{"formula": "SbNbC2", "case": "sheet, two layers, turned 180°, Sb over Nb", "xc": "PBE+D3(BJ)", "calculated band gap [eV]": 0.00}
{"formula": "PtSSe", "case": "nanosheet, bilayer, 180° twist, Se on top of Pt", "xc": "PBE+D3(BJ)", "calculated band gap [eV]": 0.60}
{"formula": "Br2Cd", "case": "nanosheet", "xc": "PBE+D3(BJ)", "calculated band gap [eV]": 3.30}
{"formula": "Al2AsIn2P2Sb", "sg": "Pmm2", "case": "superlattice period 1 + 1", "xc": "HSE06@PBE", "calculated band gap [eV]": 1.05}